First-principles data

1. Ge0.15625Si0.84375/Ge on a (110) Si substrate: HSE06 + spin-orbit coupling electron barrier from the first layer into the second 0.102 eV, hole barrier from the first layer into the second -0.923 eV, calculated first layer's gap 0.993 eV, calculated second layer's gap 0.173 eV
2. Fm-3m Al(100) on I41/a NbO2(101), fit 2: r2SCAN+rVV10 shortest distance across 1.79 Å, interface dipole 0.627 eV
3. CeO2(111)/Bi2Te3(0001) interface: r2SCAN+rVV10 with HSE06 band edges valence offset (film less substrate) -1.90 eV, conduction offset (film less substrate) 1.32 eV
4. P-4m2 AlInAs2(112) [zincblende (110)] on P-43m Cu3TaSe4(110): r2SCAN+rVV10 work of separation 0.805 J/m², shortest distance across 2.30 Å, interface dipole 0.390 eV
5. TbAs(100) grown on LaN(100): r2SCAN+rVV10 shortest distance across 2.35 Å, interface dipole 1.35 eV
6. GaAs(110) with an YSb overlayer: r2SCAN interface energy 0.570 J/m²
7. I41md NbAs(103) on Ia-3 Gd2O3(110): r2SCAN+rVV10 (remark: this method failed a lab check: work of separation) work of separation 1.23 J/m²
8. Ti2AlN(0001) grown on TbZn(110), coincidence cell 3: r2SCAN+rVV10 work of separation 3.30 J/m², shortest distance across 2.61 Å, contact potential 1.18 eV
9. bilayer with HfS3 on top of phosphorene: r2SCAN+rVV10 with HSE06 band edges (remark: this method failed a lab check: barrier for holes) hole barrier from the lower sheet into the upper 1.19 eV
10. In0.4375Ga0.5625As0.625P0.375/Ga0.0625Al0.9375As on a (001) In0.375Al0.625As substrate: HSE06 + spin-orbit coupling electron barrier from the first layer into the second 0.408 eV, hole barrier from the first layer into the second 0.287 eV, calculated first layer's gap 1.03 eV, calculated second layer's gap 1.73 eV
11. Ba3In2O6(001) grown on AlSb(110): r2SCAN+rVV10 work of separation 1.08 J/m², shortest distance across 1.76 Å, interface dipole -1.96 eV
12. ScFe2Si2 [Pbcm], (111) slab: r2SCAN surface energy 1.99 J/m2
13. PdSb2(100) deposited on CrN(100): r2SCAN+rVV10 with HSE06 band edges (remark: this method failed a lab check: a barrier's change between two metals on one substrate) electron barrier 0.711 eV, hole barrier 0.908 eV
14. Fm-3m Rh(100) on P-43m Cu3VS4(100), fit 2: r2SCAN+rVV10 with HSE06 band edges (remark: this method failed a lab check: a barrier's change between two metals on one substrate) electron barrier 0.760 eV, hole barrier 1.24 eV
15. TiC(100) grown on CaIr2P2(10-10): r2SCAN+rVV10 shortest distance across 1.97 Å, interface dipole 1.11 eV
16. KTaO3/SrSn0.5Ti0.5O3 on SrTiO3(001): a dielectric-dependent hybrid + spin-orbit coupling hole barrier from the first layer into the second 0.121 eV, calculated first layer's gap 3.85 eV, calculated second layer's gap 5.31 eV
17. Pd(100) grown on K2Se3(010): r2SCAN+rVV10 (remark: this method failed a lab check: work of separation) work of separation 2.19 J/m²
18. BeSe(110)/Sc2O3(110) interface: r2SCAN+rVV10 with HSE06 band edges valence offset (film less substrate) 3.30 eV, conduction offset (film less substrate) 0.948 eV
19. Sn in the Ag matrix (T = 600 K): r2SCAN free energy of segregation to grain boundaries -0.141 eV, segregation energy at the deepest site -0.277 eV, volume added per dissolved atom 5.85 Å³
20. LaScO3/Y0.5La0.5ScO3 on a (001) LaScO3 substrate: a dielectric-dependent hybrid + spin-orbit coupling hole barrier from the first layer into the second -0.0324 eV, calculated first layer's gap 6.17 eV, calculated second layer's gap 6.18 eV
21. BaF2(110) grown on Ba3In2O6(001): r2SCAN+rVV10 work of separation 0.954 J/m², shortest distance across 2.55 Å, interface dipole -0.498 eV
22. LaInO3/LaScO3 on SrSnO3(001): a dielectric-dependent hybrid + spin-orbit coupling hole barrier from the first layer into the second 0.199 eV, calculated first layer's gap 4.89 eV, calculated second layer's gap 6.17 eV
23. I-4 ZnAl2Te4(100) on Fd-3m Si(100): r2SCAN+rVV10 shortest distance across 2.38 Å, interface dipole 0.558 eV
24. TaN(10-10) (P-6m2) deposited on CuScO2(10-10): r2SCAN+rVV10 with HSE06 band edges (remark: this method failed a lab check: a barrier's change between two metals on one substrate) electron barrier 2.67 eV, hole barrier 0.982 eV